| Formula | System | Functional | Remark | Result |
|---|---|---|---|---|
| Al substituting for Si at the Σ9 (221)[1-10] symmetric tilt grain boundary in fluorite CoSi2 | solute swapped for a Si atom 2.8 Å from the plane of the boundary, one per 1.27 nm² of boundary area | DFT-r2SCAN | not checked against measurements | segregation energy from a substitutional site in bulk CoSi2 (negative if bound) 0.05 eV |
| Cl substituting for Si at the coincidence interface of Si-terminated CoSi2(111) with N-terminated WC-type TaN(0001) | substituting on the most compressed Si site, one solute atom per 0.86 nm², matched at 7:12 surface cells, rotated by 10.9°, TaN strained by -2.2% and -2.2% | DFT-r2SCAN | not checked against measurements; an idealized interface, with no sites tried inside the TaN; a lower structure may exist; the clean interface may be only metastable; the solute relaxes over 1 Å off that site | segregation energy from a substitutional site in bulk CoSi2 (negative if bound) 0.91 eV |
| Cl substituting for Co at the coincidence interface of Si-terminated CoSi2(111) with two sheets of graphene | solute density one per 1.10 nm², 3:7 coincidence cell, 10.9° rotation, graphene strained by 0.1% and 0.1% | RPBE+D4 | not checked against measurements; an idealized interface, with no sites tried inside the graphene; the solute relaxes over 1 Å off that site | segregation energy from a substitutional site in bulk CoSi2 (negative if bound) (most stable site) -3.55 eV |
| Al substituting for Co at the coincidence interface of Si-terminated CoSi2(111) with Ti(0001) | area per solute 0.86 nm², surface cell ratio 7:12, relative rotation 10.9°, residual Ti strain -2.2% / -2.2% | RPBE | not checked against measurements; an idealized interface, with no sites tried inside the Ti; the partner has distorted; the interface was relaxed in a higher electronic state | segregation energy from a substitutional site in bulk CoSi2 (negative if bound) (most stable site) -0.50 eV |